Computed values

reactant complex of the gas-phase ligand exchange Ru(Me-amd)2(CO)2 + AlH3 → RuH(Me-amd)(CO)2 + AlH2(Me-amd), singlet; Me-amd: N,N'-dimethylacetamidinate | r2SCAN-D4//ωB97X-D3(BJ) (remark: not checked against measurements) | enthalpy at 298 K relative to the separated reactants -118.2 kJ/mol
the reactant complex of the gas-phase protolysis Ir(acac)3 + HCl → Ir(acac)2Cl + Hacac, singlet; Hacac: acetylacetone (enol), acac: acetylacetonate | PW6B95-D3(BJ)//ωB97X-D3(BJ) (remark: not checked against measurements) | enthalpy at 298 K relative to the separated reactants -32.0 kJ/mol
product complex of the gas-phase protolysis Cu(Me-amd) + HCOOH → Cu(HCOO) + HMe-amd, singlet; HMe-amd: N,N'-dimethylacetamidine, Me-amd: N,N'-dimethylacetamidinate | ωB97M-V//ωB97X-D3(BJ) (remark: not checked against measurements) | enthalpy at 298 K relative to the separated reactants -237.2 kJ/mol
reactant complex of the gas-phase ligand exchange MoH2Cp2 + AlCl3 → MoHCp2Cl + AlHCl2, singlet spin state | PBE0-D3(BJ)//ωB97X-D3(BJ) (remark: not checked against measurements) | enthalpy at 298 K relative to the separated reactants -148.3 kJ/mol